{"formula": "amorphous Ga₂O₃", "case": "O atom (neighbours Ga at 1.81 Å (which has 4 O), Ga at 1.87 Å (5 O), Ga at 2.01 Å (5 O); 2.74 Å from the defect) at an O vacancy with one H 2.1 Å away (charge 0; as H on metal; the missing O was bonded to 2 Ga; the metals nearest to the vacant site are Ga at 1.2 Å, Ga at 2.2 Å, Ga at 3.2 Å, Ga at 3.5 Å and Ga at 3.5 Å)", "xc": "HSE06 on r2SCAN geometries", "remark": "not checked against measurements; a learned potential made the glass; this form is never the stable one in HSE06", "¹⁷O a_iso [MHz]": -30.2, "smallest-magnitude ¹⁷O A-tensor principal component [MHz]": -24.5, "¹⁷O hyperfine tensor eigenvalue of second-largest magnitude [MHz]": -25.0, "principal ¹⁷O HFCC (largest in magnitude) [MHz]": -41.1}
{"formula": "amorphous In-Ga-Zn-O (In:Ga:Zn = 3:1:1)", "case": "O atom (neighbours Ga at 1.85 Å (which has 3 O), Ga at 1.89 Å (4 O), In at 2.24 Å (4 O); 2.6 Å from the defect) at an O vacancy with one H 3.0 Å away (charge 0; as H on metal; the missing O was bonded to 2 In, 1 Ga and 1 Zn; the metals nearest to the vacant site are In at 2.0 Å, In at 2.1 Å, In at 2.5 Å, Zn at 2.6 Å and Ga at 3.2 Å)", "xc": "HSE06 on r2SCAN geometries", "remark": "not checked against measurements; a learned potential made the glass; this form is never the stable one in HSE06", "¹⁷O a_iso [MHz]": -51.8, "smallest-magnitude ¹⁷O A-tensor principal component [MHz]": -42.9, "¹⁷O hyperfine tensor eigenvalue of second-largest magnitude [MHz]": -43.6, "principal ¹⁷O HFCC (largest in magnitude) [MHz]": -68.9}
{"formula": "amorphous Ga-Zn oxide (Ga:Zn = 5:1)", "case": "O atom (neighbours Ga at 1.81 Å (which has 3 O), Ga at 1.88 Å (4 O), Ga at 1.97 Å (5 O); 1.96 Å from the defect) at an O vacancy with one H 2.3 Å away (charge 0; as H on metal; the missing O was bonded to 3 Ga; the metals nearest to the vacant site are Ga at 1.6 Å, Ga at 1.7 Å, Ga at 1.9 Å, Zn at 3.2 Å and Ga at 3.3 Å)", "xc": "DFT (r2SCAN)", "remark": "not checked against measurements; a learned potential made the glass; this form is never the stable one in HSE06", "¹⁷O a_iso [MHz]": -40.8, "smallest-magnitude ¹⁷O A-tensor principal component [MHz]": -24.2, "¹⁷O hyperfine tensor eigenvalue of second-largest magnitude [MHz]": -24.5, "principal ¹⁷O HFCC (largest in magnitude) [MHz]": -73.7}
{"formula": "amorphous In-Zn oxide (In:Zn = 5:1)", "case": "O atom (neighbours In at 2.10 Å (which has 5 O), In at 2.17 Å (5 O), In at 2.27 Å (6 O), In at 2.34 Å (5 O); 2.79 Å from the defect) at an O vacancy with one H 3.6 Å away (charge 0; as H on metal; the missing O was bonded to 4 In; the metals nearest to the vacant site are In at 2.0 Å, In at 2.2 Å, In at 2.4 Å, In at 2.5 Å and In at 3.5 Å)", "xc": "HSE06 on r2SCAN geometries", "remark": "not checked against measurements; a learned potential made the glass; it may ionize in a larger cell; this form is never the stable one in HSE06", "¹⁷O a_iso [MHz]": -42.8, "smallest-magnitude ¹⁷O A-tensor principal component [MHz]": -35.7, "¹⁷O hyperfine tensor eigenvalue of second-largest magnitude [MHz]": -35.9, "principal ¹⁷O HFCC (largest in magnitude) [MHz]": -56.8}